According to r2SCAN, Se at the O position (Se_O) in beta-gallia in C2/m (O site with Ga coordination number 4 and average bond distance 2.01 Å, supercell moment 1 μB for charge +5, 0 μB for charge +4) (remark: it has rearranged away from the named sites; one charge is never the lowest (negative U); an unsure charge correction; one charge would lose its carrier to a band; from an extrapolated curve; such barriers missed their lab check, and real ones can be far lower) has a height of the crossing point above the initial-state minimum in the configuration coordinate diagram, electron capture at q = +5 of 0.70 eV and a non-radiative electron-capture barrier by Marcus theory, starting from charge state +5 of 0.88 eV. At the HISS level, Ba on Hf's site next to interstitial H in monoclinic HfO2 in P21/c (net spin 0 μB at charge +1 and 1 μB at charge 0) (remark: a lower electronic state was found; one charge is never the lowest (negative U); the carrier changes its orbital on the way; the host also self-traps holes; such barriers missed their lab check, and real ones can be far lower) shows a classical h⁺ capture barrier (CCD curve crossing, q_initial = 0) of 0.11 eV and a Marcus barrier for hole capture in charge state 0 of 0.16 eV.